FeCoPt6 [No. 225], 1/1 superlattice / DFT-PBEsol / calculated density 18.83 g cm⁻³ / mean NN distance 2.716 Å / a 7.682 Å / average distance from Fe to its 12 nearest neighbors 2.716 Å / average distance from Co to its 12 nearest neighbors 2.716 Å
Cr4Ga [No. 87] / PET-OMat-S (machine-learned potential) / E_form 0.01 eV/atom
CaYS2 [P4/mmm] / rMS-RPBEl / near-Fermi-level density of states (DOS, window half-width ≈ 0.4 eV) 0.277 states/eV per atom
Hf2V2FeRuNi2 [No. 25], 2/2 superlattice / DFT-r2SCAN / volume per atom 14.0 A^3/atom
Cu3C [No. 167] / DFT-r2SCAN / E_form 0.61 eV/atom
GdH3 [No. 194] / DFT-PBEsol / near-Fermi-level density of states (DOS, window half-width ≈ 0.4 eV) 0.044 states/eV per atom / electron spin polarization in an energy window around EF 18.25 % / largest atomic spin magnetic moment 6.799 μB
A15 Cr3Ge / r2SCAN+rVV10 / near-Fermi-level density of states (DOS, window half-width ≈ 0.4 eV) 0.713 states/eV per atom
Sr2RuNbO6 [No. 225] / OFR2 / net spin moment 0.10 μ_B/atom
Hf3Zr3FeSe2 [No. 157], 2/2 superlattice / DFT-HSE06 / volume per atom 18.9 A^3/atom
Zr2WGe2 [P4/mbm] / TPSS / near-Fermi-level density of states (DOS, window half-width ≈ 0.4 eV) 0.355 states/eV per atom
NbRuO4 [Cmmm], 1 + 1 superlattice / DFT-r2SCAN / calculated density 6.375 g cm⁻³ / mean NN distance 2.000 Å / a 6.508 Å / b-axis length 6.606 Å / cell parameter along the c axis 3.126 Å / average distance from Ru to its 6 nearest neighbors 2.019 Å
WAs [No. 62] / DFT-r2SCAN / E_form 0.02 eV/atom